Calculated properties

1. aqueous cleavage of the Si-N bond of SiH(NH2)2-NHSiH3 (a cluster model of hydrogen-rich nitride or polysilazane) by F⁻, extra explicit waters: 3, etchant: 1 M, mechanism: associative: ωB97M-V/SMD//B3LYP-D4 (remark: this method missed its lab check) relative Gibbs energy of the post-reaction complex (25 °C, separated reactants as zero) 3.1 kJ/mol
2. acetylacetone (enol) adsorbed on amorphous SiO2 with 4.1 Si-CH3 per nm², coverage 0.69 per nm², intact: r2SCAN+rVV10 (remark: one small patch, and a learned potential made the glass; at best metastable, as a reacted form is lower in r2SCAN+rVV10) d_min(O_ads···Si_surf), nonbonded 3.13 angstrom, largest Δd(O-H) on adsorption -0.021 angstrom